{"compound": "perovskite SrTiO3:Ca (4 Ca_Sr per 8 f.u.)", "system": "one quasi-random cell, (001) film at -1% biaxial strain, space group Pm, pseudocubic axes a ≤ b, single domain at 0 K and fixed strain", "method": "LDA", "remark": "the same calculation in r2SCAN+rVV10 missed its lab check; the perovskite cell's tilts and polarity may come from its cation order; for one orientation of the dopants; seems to include a switch that may be irreversible; the cell is polar, so this may be a frozen ferroelectric's response; r2SCAN+rVV10 missed a lab check of how strain shifts anatase's soft mode; omits the quantum motion that keeps real SrTiO3 non-polar", "induced polarization along the film normal at E = 1 MV/cm (softer bias polarity) [μC cm⁻²]": 49.25, "energy stored per unit volume at a through-thickness field of 1 MV/cm of the softer polarity [J/cm³]": 2.51}
{"compound": "rock-salt MgO with 1 Be for Mg in 16 formula units", "system": "(111) film clamped to the lattice of VN, space group Cm, pseudocubic axes a ≤ b ≤ c, single domain at 0 K and fixed strain", "method": "LDA", "remark": "not checked against measurements; r2SCAN+rVV10 missed a lab check of how strain shifts anatase's soft mode; r2SCAN+rVV10 misses the rise in permittivity seen in real (Be,Mg)O films", "induced polarization along the film normal at E = 1 MV/cm (softer bias polarity) [μC cm⁻²]": 0.82, "energy stored per unit volume at a through-thickness field of 1 MV/cm of the softer polarity [J/cm³]": 0.41}
{"compound": "rutile-type TiO2 with 2 substitutional Al on the Ti sublattice and 1 vacancy on the O sublattice per 8-formula-unit cell", "system": "(001) film, biaxial strain η = +1%, minimum-energy configuration among those sampled, Cm space group, ideal rutile coordinates with a ≤ b, single domain, strain-clamped, at 0 K", "method": "LDA", "remark": "the same calculation in r2SCAN+rVV10 missed its lab check; r2SCAN+rVV10 missed a lab check of how strain shifts anatase's soft mode; undoped rutile TiO2 comes out much too soft", "induced polarization along the film normal at E = 1 MV/cm (softer bias polarity) [μC cm⁻²]": 6.26, "energy stored per unit volume at a through-thickness field of 1 MV/cm of the softer polarity [J/cm³]": 3.13}
{"compound": "perovskite cell of 4 SrTiO3 units with co-substitution of 1 Sr by La and 1 Ti by Al", "system": "lowest-energy configuration found, (001) film under -1% biaxial strain, space group P2, pseudocubic axes with a ≤ b, single domain, constant strain, 0 K", "method": "LDA", "remark": "the same calculation in r2SCAN+rVV10 missed its lab check; for one orientation of the dopants; r2SCAN+rVV10 missed a lab check of how strain shifts anatase's soft mode; omits the quantum motion that keeps real SrTiO3 non-polar", "induced polarization along the film normal at E = 1 MV/cm (softer bias polarity) [μC cm⁻²]": 5.02, "energy stored per unit volume at a through-thickness field of 1 MV/cm of the softer polarity [J/cm³]": 2.48}
{"compound": "perovskite SrTiO3:Zr (1 Zr_Ti per 4 f.u.)", "system": "(110) film, 0% biaxial strain, space group P1, pseudocubic axes with a ≤ b, single domain, T = 0 K, constant strain", "method": "PBEsol", "remark": "the same calculation in r2SCAN+rVV10 missed its lab check; for one orientation of the dopants; seems to include a switch that may be irreversible; the cell is polar, so this may be a frozen ferroelectric's response; r2SCAN+rVV10 missed a lab check of how strain shifts anatase's soft mode; omits the quantum motion that keeps real SrTiO3 non-polar", "induced polarization along the film normal at E = 1 MV/cm (softer bias polarity) [μC cm⁻²]": 38.27, "energy stored per unit volume at a through-thickness field of 1 MV/cm of the softer polarity [J/cm³]": 10.41}
{"compound": "rutile-type TiO2 with 2 substitutional Al on the Ti sublattice and 1 vacancy on the O sublattice per 16-formula-unit cell", "system": "lowest arrangement found, (100) film at 0% biaxial strain, space group Fmm2, the ideal rutile cell's axes, single domain at 0 K and fixed strain", "method": "r²SCAN+rVV10 with PBEsol's Born charges and ε∞", "remark": "this method missed its lab check; functionals give different space groups; the cell is polar, so this may be a frozen ferroelectric's response; r2SCAN+rVV10 missed a lab check of how strain shifts anatase's soft mode; undoped rutile TiO2 comes out much too soft", "induced polarization along the film normal at E = 1 MV/cm (softer bias polarity) [μC cm⁻²]": 8.22, "energy stored per unit volume at a through-thickness field of 1 MV/cm of the softer polarity [J/cm³]": 3.95}
{"compound": "rutile TiO2 with 2 La for Ti and 1 O vacancy in 8 formula units", "system": "lowest arrangement found, (001) film at +2% biaxial strain, space group P1, the ideal rutile cell's axes a ≤ b, single domain at 0 K and fixed strain", "method": "r²SCAN+rVV10 with PBEsol's Born charges and ε∞", "remark": "this method missed its lab check; the rutile cell is partly reconstructed; r2SCAN+rVV10 missed a lab check of how strain shifts anatase's soft mode; undoped rutile TiO2 comes out much too soft", "induced polarization along the film normal at E = 1 MV/cm (softer bias polarity) [μC cm⁻²]": 2.59, "energy stored per unit volume at a through-thickness field of 1 MV/cm of the softer polarity [J/cm³]": 1.31}